Computed values

Hf2GeO5 [P21/c] | HSE | net moment 0.00 μB per atom
NaLa(O2)2 [Pc] | r²SCAN | net moment 0.00 μB per atom
Ca2AgAsSe [P63/mmc] | HSE | volume 24.4 Å³ per atom
ordered Mg0.5Hg0.5O [R-3m] | r2SCAN+rVV10 | volume 13.1 Å³ per atom
AlSiTe [R-3m] | an optimally tuned hybrid (PBE-based) | tuned share of exact exchange at short range 21.0 % | spread of the Wannier function that it's tuned on 2.34 Å²
Cu16Sb2Si7Se23 [P1] | r2SCANh | energy of formation -0.36 eV per atom
Sc2W3O12 [P213] | r²SCAN | bulk modulus 44 GPa
Cu2Nb3O10 [Pbcn] | r²SCAN | energy above competing phases 43 meV/atom | states at Fermi level 0.26 per eV per atom